DFT results

Calculations on BeSiN2 (space group P-6m2) with rev-vdW-DF2 yield a unit-cell parameter a of 2.924 Å, a unit-cell edge length c of 5.174 Å, a density of 2.823 g/cm³ and a ⟨dNN⟩ of 1.688 Å. When BeSiN2 (wurtzite, P63mc) is measured, the density is 3.24 g/cm³ (X-ray density).